Calculated properties

Q: What does PET-OMat-S (machine-learned potential) give for Ag4SeS3 in Pm, #6 (remark: doubtful: the cell and its end members may not have kept one structure)?
A: The energy of mixing from AgSe and AgS in the C2/m structure is 2.813 meV/atom.